{"compound": "amorphous Si3N4 with 4.3 NH2 and 4.3 NH per nm²", "system": "inhibitor layer of isopropanol (bound by iPrOH → C3H7O* + H*, opening a bond of the surface), 1.16 nm² cell, 0.9 molecules per nm²", "method": "r2SCAN+rVV10", "remark": "one patch of a glass that a learned potential made; sensitive to the site; the slab has a lower form; this layer may not form", "mean length of the O-Si bonds to the surface [Å]": 1.66, "mean Bader charge of a molecule's largest adsorbed fragment [e]": -0.86, "change in the cell's dipole moment from the uninhibited surface (positive if its positive end points outward) [e Å]": 0.13}
{"compound": "a-SiO₂ (4.1 OH/nm²)", "system": "inhibitor layer of isopropanol (bound by iPrOH → C3H7O* + H*, opening a bond of the surface), 1.45 nm² supercell, coverage of 0.7 molecules/nm²", "method": "r2SCAN+rVV10", "remark": "one patch of a glass that a learned potential made; sensitive to the site; the slab has a lower form; this layer may not form", "mean length of the O-Si bonds to the surface [Å]": 1.63, "mean Bader charge of a molecule's largest adsorbed fragment [e]": -0.80, "change in the cell's dipole moment from the uninhibited surface (positive if its positive end points outward) [e Å]": 0.39}